{"formula": "orthorhombic perovskite CaZrO3", "xc": "GW (G0W0@HSE06)", "theoretical minimum direct band gap [eV]": 6.349}
{"formula": "AgCN", "sg": "R3m", "xc": "DD-PBE0", "theoretical minimum direct band gap [eV]": 5.538}